compound	symmetry	functional	result
trigonal Sn2FeSr3O9	#164	r2SCAN+U	first-neighbor distance r(Fe–O) 1.94 Å; first-neighbor distance r(Sn–O) 2.01 Å; first-neighbor distance r(Sr–O) 2.77 Å
trigonal RhK2F6	#164	DFT-r2SCAN	first-neighbor distance r(Rh–F) 1.92 Å; first-neighbor distance r(K–F) 2.81 Å